an O vacancy near the SiO2/4H-SiC interface on the polar basal-plane faces (5.6 Å into the amorphous SiO2 from interface 2, the C face, (000-1), of 4H-SiC against SiO2, total charge 0, reaction: Si-Si + a free H atom → Si• + H-Si, or a bridge of H) was studied in HSE06 + transition-state theory with a kT/h prefactor (remark: one path at one site in one model; not checked against measurements), where its common logarithm of the forward rate coefficient in s⁻¹, with zero-point correction, at 125 °C equals 10.6, its common logarithm of the forward rate coefficient in s⁻¹, with zero-point correction, at 400 °C equals 11.8, its base-10 logarithm of the reverse rate constant (s⁻¹) including zero-point energy at 125 °C equals 0.0 and its base-10 logarithm of the reverse rate constant (s⁻¹) including zero-point energy at 400 °C equals 5.5.